## wurtzite GaN (P63mc), In on Ga's site next to Li on Ga's site, charge -1, spin 1/2, about Cs symmetry, nucleus: Ga with 4 N at 1.88 to 1.97 Å, 3.85 Å from the atom with the most spin, mean of 2 alike
DD-PBE0 on HSE06 geometries results
remark: the isotropic part lacks core polarization
isotropic hyperfine parameter a(⁶⁹Ga): -10.3 MHz
b(⁶⁹Ga) (axial hf term, A∥ = a + 2b): 0.32 MHz

## β-gallia, zinc–lithium defect pair (Zn_Ga–Li_i), charge +2, spin 1, on the Ga site with 4 O at a mean 1.84 Å, about Cs symmetry, nucleus: Ga with 4 O at 1.82 to 1.86 Å, 3.25 Å from the atom with the most spin, mean of 2 alike
PBEsol on HSE06 geometries results
remark: the isotropic part lacks core polarization
isotropic hyperfine parameter a(⁶⁹Ga): -12.5 MHz
b(⁶⁹Ga) (axial hf term, A∥ = a + 2b): 0.37 MHz

## gallium(III) arsenide, tungsten interstitial (W_i), charge +3, spin 3/2, about Td symmetry, nucleus: Ga with 4 As at 2.44 to 2.47 Å, 6.23 Å from the atom with the most spin, mean of 12 alike
r²SCAN on HSE06 geometries results
remark: the isotropic part lacks core polarization; in a test radical the isotropic part was over 25% off the all-electron value
isotropic hyperfine parameter a(⁶⁹Ga): 1.77 MHz
b(⁶⁹Ga) (axial hf term, A∥ = a + 2b): 0.16 MHz